Computed values

Formula	Functional	Remark	log10 of the thermal desorption rate constant k_des in s⁻¹ at 200 °C	log10 of the thermal desorption rate constant k_des in s⁻¹ at 300 °C	log10 of the thermal desorption rate constant k_des in s⁻¹ at 400 °C
W(110) with adsorbed cyclo-CH2CH2CH2CH2CH2CH2	detailed balance with unit sticking on rev-vdW-DF2	this method missed its lab check on binding energies	8.5	9.7	10.4